First-principles data

LuBiO2 [R-3m] by DFT (PBEsol) -> E<sub>form</sub> -2.45 eV per atom
CrZnRbF<sub>6</sub> [P312, trigonal] by PBEsol+SOC -> net magnetic moment μ 0.33 μB/atom
γ-CuTi [P4/nmm, tetragonal], +2.25% [001]/[100] shear strain by PBEsol+D3(BJ)-ATM -> mean density of states in a window of roughly ±0.2 eV centred on E<sub>F</sub> 0.580 states/eV per atom, mean carrier speed at the Fermi energy 4.018 10⁵ m/s, strain energy 2.280 meV per atom, shear stress component 2.418 GPa
Cu<sub>4</sub>KS<sub>3</sub> [P4/mmm, tetragonal], -1% equibiaxial strain in (001) by r2SCAN meta-GGA -> cell volume per atom 17.1 Å3/atom